SnSi4Ge3C2 (Imm2) / LDA (remark: doubtful: it includes the strain energy of another functional's geometry) / SnSi$_{4}$Ge$_{5}$–SnSi$_{4}$C$_{5}$ mixing energy (Imm2 endmembers as reference): 258.1 meV per atom